Relaxed structures from a DFT study of CHCHCO adsorbed on Ir(100)

They can include metastable forms and reference structures, such as a clean host or a free molecule. Learned potentials proposed many of the starting structures, and made any amorphous part.

A slab (C3H2Ir80O), relaxed in rev-vdW-DF2 with the first 48 atoms held:
86
Lattice="10.9144 0 0 0 10.9144 0 0 0 25" pbc="T T F"
Ir 0 0 6
Ir 2.729 0 6
Ir 5.457 0 6
Ir 8.186 0 6
Ir 0 2.729 6
Ir 2.729 2.729 6
Ir 5.457 2.729 6
Ir 8.186 2.729 6
Ir 0 5.457 6
Ir 2.729 5.457 6
Ir 5.457 5.457 6
Ir 8.186 5.457 6
Ir 0 8.186 6
Ir 2.729 8.186 6
Ir 5.457 8.186 6
Ir 8.186 8.186 6
Ir 1.364 1.364 7.929
Ir 4.093 1.364 7.929
Ir 6.822 1.364 7.929
Ir 9.55 1.364 7.929
Ir 1.364 4.093 7.929
Ir 4.093 4.093 7.929
Ir 6.822 4.093 7.929
Ir 9.55 4.093 7.929
Ir 1.364 6.822 7.929
Ir 4.093 6.822 7.929
Ir 6.822 6.822 7.929
Ir 9.55 6.822 7.929
Ir 1.364 9.55 7.929
Ir 4.093 9.55 7.929
Ir 6.822 9.55 7.929
Ir 9.55 9.55 7.929
Ir 0 0 9.859
Ir 2.729 0 9.859
Ir 5.457 0 9.859
Ir 8.186 0 9.859
Ir 0 2.729 9.859
Ir 2.729 2.729 9.859
Ir 5.457 2.729 9.859
Ir 8.186 2.729 9.859
Ir 0 5.457 9.859
Ir 2.729 5.457 9.859
Ir 5.457 5.457 9.859
Ir 8.186 5.457 9.859
Ir 0 8.186 9.859
Ir 2.729 8.186 9.859
Ir 5.457 8.186 9.859
Ir 8.186 8.186 9.859
Ir 1.354 1.374 11.808
Ir 4.095 1.363 11.82
Ir 6.82 1.364 11.819
Ir 9.545 1.363 11.819
Ir 1.36 4.099 11.81
Ir 4.092 4.091 11.816
Ir 6.825 4.087 11.812
Ir 9.551 4.092 11.816
Ir 1.369 6.83 11.833
Ir 4.087 6.815 11.829
Ir 6.835 6.811 11.809
Ir 9.557 6.826 11.822
Ir 1.361 9.547 11.824
Ir 4.097 9.541 11.824
Ir 6.823 9.562 11.83
Ir 9.547 9.555 11.825
Ir 8.173 0.007 13.645
Ir 10.911 0.007 13.637
Ir 0 2.731 13.637
Ir 2.723 2.744 13.631
Ir 5.458 2.724 13.639
Ir 8.181 2.728 13.638
Ir 2.724 5.447 13.644
Ir 5.462 5.427 13.632
Ir 0.003 5.457 13.638
Ir 8.188 5.452 13.636
Ir 8.194 8.182 13.639
Ir 10.912 8.188 13.649
Ir 2.709 0.022 13.668
Ir 5.486 8.144 13.665
Ir 2.748 8.212 13.725
Ir 5.421 10.885 13.737
C 3.999 10.495 15.224
C 4.795 8.15 15.595
C 3.631 9.092 15.56
H 4.002 0.298 16.058
H 2.949 8.976 16.417
O 5.176 7.464 16.506

A slab (C3H2Ir80O), relaxed in rev-vdW-DF2 with the first 48 atoms held:
86
Lattice="10.9144 0 0 0 10.9144 0 0 0 25" pbc="T T F"
Ir 0 0 6
Ir 2.729 0 6
Ir 5.457 0 6
Ir 8.186 0 6
Ir 0 2.729 6
Ir 2.729 2.729 6
Ir 5.457 2.729 6
Ir 8.186 2.729 6
Ir 0 5.457 6
Ir 2.729 5.457 6
Ir 5.457 5.457 6
Ir 8.186 5.457 6
Ir 0 8.186 6
Ir 2.729 8.186 6
Ir 5.457 8.186 6
Ir 8.186 8.186 6
Ir 1.364 1.364 7.929
Ir 4.093 1.364 7.929
Ir 6.822 1.364 7.929
Ir 9.55 1.364 7.929
Ir 1.364 4.093 7.929
Ir 4.093 4.093 7.929
Ir 6.822 4.093 7.929
Ir 9.55 4.093 7.929
Ir 1.364 6.822 7.929
Ir 4.093 6.822 7.929
Ir 6.822 6.822 7.929
Ir 9.55 6.822 7.929
Ir 1.364 9.55 7.929
Ir 4.093 9.55 7.929
Ir 6.822 9.55 7.929
Ir 9.55 9.55 7.929
Ir 0 0 9.859
Ir 2.729 0 9.859
Ir 5.457 0 9.859
Ir 8.186 0 9.859
Ir 0 2.729 9.859
Ir 2.729 2.729 9.859
Ir 5.457 2.729 9.859
Ir 8.186 2.729 9.859
Ir 0 5.457 9.859
Ir 2.729 5.457 9.859
Ir 5.457 5.457 9.859
Ir 8.186 5.457 9.859
Ir 0 8.186 9.859
Ir 2.729 8.186 9.859
Ir 5.457 8.186 9.859
Ir 8.186 8.186 9.859
Ir 4.079 1.349 11.796
Ir 1.354 1.357 11.817
Ir 6.812 1.363 11.814
Ir 1.387 4.092 11.84
Ir 4.106 4.097 11.809
Ir 6.839 4.091 11.812
Ir 9.562 4.092 11.834
Ir 1.363 6.811 11.83
Ir 4.064 6.831 11.806
Ir 6.837 6.844 11.78
Ir 1.364 9.544 11.823
Ir 4.081 9.543 11.815
Ir 9.553 9.549 11.814
Ir 6.822 9.557 11.806
Ir 9.525 1.386 11.851
Ir 9.539 6.797 11.851
Ir 0.009 2.725 13.649
Ir 5.511 5.566 13.615
Ir 0.004 8.182 13.642
Ir 2.725 8.17 13.646
Ir 5.461 8.196 13.621
Ir 8.184 8.202 13.639
Ir 0 10.913 13.642
Ir 2.722 10.911 13.638
Ir 5.45 10.893 13.631
Ir 8.179 10.9 13.642
Ir 5.439 2.627 13.691
Ir 2.749 2.731 13.698
Ir 8.189 2.696 13.699
Ir 0.026 5.454 13.659
Ir 8.207 5.492 13.696
Ir 2.824 5.404 13.769
C 5.973 4.247 15.019
C 3.432 4.002 15.249
O 7.287 4.124 15.324
C 4.825 3.596 15.612
H 2.732 3.971 16.1
H 4.95 2.968 16.503

A slab (C3H2Ir80O), relaxed in rev-vdW-DF2 with the first 48 atoms held:
86
Lattice="10.9144 0 0 0 10.9144 0 0 0 25" pbc="T T F"
Ir 0 0 6
Ir 2.729 0 6
Ir 5.457 0 6
Ir 8.186 0 6
Ir 0 2.729 6
Ir 2.729 2.729 6
Ir 5.457 2.729 6
Ir 8.186 2.729 6
Ir 0 5.457 6
Ir 2.729 5.457 6
Ir 5.457 5.457 6
Ir 8.186 5.457 6
Ir 0 8.186 6
Ir 2.729 8.186 6
Ir 5.457 8.186 6
Ir 8.186 8.186 6
Ir 1.364 1.364 7.929
Ir 4.093 1.364 7.929
Ir 6.822 1.364 7.929
Ir 9.55 1.364 7.929
Ir 1.364 4.093 7.929
Ir 4.093 4.093 7.929
Ir 6.822 4.093 7.929
Ir 9.55 4.093 7.929
Ir 1.364 6.822 7.929
Ir 4.093 6.822 7.929
Ir 6.822 6.822 7.929
Ir 9.55 6.822 7.929
Ir 1.364 9.55 7.929
Ir 4.093 9.55 7.929
Ir 6.822 9.55 7.929
Ir 9.55 9.55 7.929
Ir 0 0 9.859
Ir 2.729 0 9.859
Ir 5.457 0 9.859
Ir 8.186 0 9.859
Ir 0 2.729 9.859
Ir 2.729 2.729 9.859
Ir 5.457 2.729 9.859
Ir 8.186 2.729 9.859
Ir 0 5.457 9.859
Ir 2.729 5.457 9.859
Ir 5.457 5.457 9.859
Ir 8.186 5.457 9.859
Ir 0 8.186 9.859
Ir 2.729 8.186 9.859
Ir 5.457 8.186 9.859
Ir 8.186 8.186 9.859
Ir 1.355 1.355 11.829
Ir 4.085 1.365 11.824
Ir 6.813 1.364 11.815
Ir 9.548 1.379 11.835
Ir 1.381 4.058 11.804
Ir 4.094 4.084 11.82
Ir 6.812 4.087 11.809
Ir 9.549 4.101 11.808
Ir 1.388 6.84 11.792
Ir 4.103 6.819 11.813
Ir 6.825 6.81 11.822
Ir 9.543 6.843 11.822
Ir 6.819 9.549 11.81
Ir 4.08 9.554 11.815
Ir 9.55 9.556 11.832
Ir 1.335 9.531 11.86
Ir 2.723 0.001 13.644
Ir 5.455 0 13.638
Ir 8.175 0.004 13.638
Ir 2.717 2.723 13.647
Ir 5.456 2.724 13.64
Ir 0.077 5.48 13.58
Ir 2.741 5.458 13.625
Ir 5.455 5.455 13.641
Ir 2.741 8.18 13.647
Ir 5.449 8.187 13.634
Ir 8.136 8.219 13.641
Ir 10.905 0.02 13.663
Ir 8.185 2.747 13.697
Ir 8.157 5.465 13.711
Ir 0.002 8.195 13.719
Ir 10.868 2.795 13.751
C 9.48 3.342 15.25
C 9.918 5.866 15.2
C 9.115 4.734 15.633
O 10.002 7.062 15.648
H 9.439 2.623 16.083
H 8.478 4.859 16.52

A slab (C3H2Ir80O), relaxed in rev-vdW-DF2 with the first 48 atoms held:
86
Lattice="10.9144 0 0 0 10.9144 0 0 0 25" pbc="T T F"
Ir 0 0 6
Ir 2.729 0 6
Ir 5.457 0 6
Ir 8.186 0 6
Ir 0 2.729 6
Ir 2.729 2.729 6
Ir 5.457 2.729 6
Ir 8.186 2.729 6
Ir 0 5.457 6
Ir 2.729 5.457 6
Ir 5.457 5.457 6
Ir 8.186 5.457 6
Ir 0 8.186 6
Ir 2.729 8.186 6
Ir 5.457 8.186 6
Ir 8.186 8.186 6
Ir 1.364 1.364 7.929
Ir 4.093 1.364 7.929
Ir 6.822 1.364 7.929
Ir 9.55 1.364 7.929
Ir 1.364 4.093 7.929
Ir 4.093 4.093 7.929
Ir 6.822 4.093 7.929
Ir 9.55 4.093 7.929
Ir 1.364 6.822 7.929
Ir 4.093 6.822 7.929
Ir 6.822 6.822 7.929
Ir 9.55 6.822 7.929
Ir 1.364 9.55 7.929
Ir 4.093 9.55 7.929
Ir 6.822 9.55 7.929
Ir 9.55 9.55 7.929
Ir 0 0 9.859
Ir 2.729 0 9.859
Ir 5.457 0 9.859
Ir 8.186 0 9.859
Ir 0 2.729 9.859
Ir 2.729 2.729 9.859
Ir 5.457 2.729 9.859
Ir 8.186 2.729 9.859
Ir 0 5.457 9.859
Ir 2.729 5.457 9.859
Ir 5.457 5.457 9.859
Ir 8.186 5.457 9.859
Ir 0 8.186 9.859
Ir 2.729 8.186 9.859
Ir 5.457 8.186 9.859
Ir 8.186 8.186 9.859
Ir 1.371 1.37 11.819
Ir 4.105 1.38 11.829
Ir 6.823 1.365 11.829
Ir 9.556 1.367 11.807
Ir 1.361 4.091 11.818
Ir 4.088 4.093 11.815
Ir 6.818 4.092 11.843
Ir 9.531 4.103 11.845
Ir 1.362 6.824 11.809
Ir 4.084 6.826 11.804
Ir 6.818 6.823 11.825
Ir 9.537 6.806 11.825
Ir 6.821 9.547 11.806
Ir 9.561 9.547 11.797
Ir 1.369 9.555 11.81
Ir 4.087 9.554 11.802
Ir 2.721 2.729 13.643
Ir 10.912 2.721 13.64
Ir 0.029 5.461 13.638
Ir 2.725 5.465 13.634
Ir 0.004 8.192 13.632
Ir 2.726 8.192 13.633
Ir 5.45 8.197 13.627
Ir 8.194 8.218 13.627
Ir 0.003 10.912 13.633
Ir 2.73 10.913 13.637
Ir 5.45 10.881 13.631
Ir 8.199 10.89 13.618
Ir 8.227 2.682 13.719
Ir 5.413 5.495 13.701
Ir 8.289 5.479 13.748
Ir 5.404 2.678 13.78
C 6.95 2.584 15.293
C 6.546 5.056 15.255
C 6.127 3.685 15.665
O 7.537 5.665 15.773
H 6.953 1.701 15.941
H 5.437 3.624 16.513

A slab (C3H2Ir80O), relaxed in rev-vdW-DF2 with the first 48 atoms held:
86
Lattice="10.9144 0 0 0 10.9144 0 0 0 25" pbc="T T F"
Ir 0 0 6
Ir 2.729 0 6
Ir 5.457 0 6
Ir 8.186 0 6
Ir 0 2.729 6
Ir 2.729 2.729 6
Ir 5.457 2.729 6
Ir 8.186 2.729 6
Ir 0 5.457 6
Ir 2.729 5.457 6
Ir 5.457 5.457 6
Ir 8.186 5.457 6
Ir 0 8.186 6
Ir 2.729 8.186 6
Ir 5.457 8.186 6
Ir 8.186 8.186 6
Ir 1.364 1.364 7.929
Ir 4.093 1.364 7.929
Ir 6.822 1.364 7.929
Ir 9.55 1.364 7.929
Ir 1.364 4.093 7.929
Ir 4.093 4.093 7.929
Ir 6.822 4.093 7.929
Ir 9.55 4.093 7.929
Ir 1.364 6.822 7.929
Ir 4.093 6.822 7.929
Ir 6.822 6.822 7.929
Ir 9.55 6.822 7.929
Ir 1.364 9.55 7.929
Ir 4.093 9.55 7.929
Ir 6.822 9.55 7.929
Ir 9.55 9.55 7.929
Ir 0 0 9.859
Ir 2.729 0 9.859
Ir 5.457 0 9.859
Ir 8.186 0 9.859
Ir 0 2.729 9.859
Ir 2.729 2.729 9.859
Ir 5.457 2.729 9.859
Ir 8.186 2.729 9.859
Ir 0 5.457 9.859
Ir 2.729 5.457 9.859
Ir 5.457 5.457 9.859
Ir 8.186 5.457 9.859
Ir 0 8.186 9.859
Ir 2.729 8.186 9.859
Ir 5.457 8.186 9.859
Ir 8.186 8.186 9.859
Ir 1.368 1.371 11.808
Ir 4.088 1.373 11.812
Ir 6.823 1.356 11.831
Ir 9.552 1.368 11.812
Ir 1.363 4.096 11.816
Ir 4.097 4.096 11.819
Ir 6.825 4.081 11.82
Ir 9.548 4.096 11.819
Ir 1.365 6.816 11.807
Ir 4.107 6.831 11.832
Ir 6.819 6.805 11.806
Ir 9.536 6.835 11.835
Ir 6.823 9.54 11.829
Ir 1.365 9.552 11.81
Ir 4.09 9.554 11.82
Ir 9.553 9.558 11.821
Ir 0.015 0.011 13.629
Ir 2.711 0.007 13.637
Ir 0.003 2.728 13.635
Ir 2.729 2.729 13.635
Ir 5.453 2.726 13.642
Ir 8.192 2.72 13.639
Ir 5.455 5.445 13.64
Ir 8.184 5.446 13.637
Ir 0.002 5.459 13.639
Ir 2.726 5.459 13.637
Ir 0.024 8.187 13.632
Ir 2.707 8.184 13.634
Ir 8.197 0.023 13.715
Ir 8.22 8.133 13.73
Ir 5.425 8.16 13.701
Ir 5.458 10.906 13.686
C 8.091 9.582 15.234
C 5.588 9.745 15.397
C 6.844 8.882 15.511
H 8.849 9.595 16.026
O 4.8 9.863 16.318
H 6.812 8.18 16.352
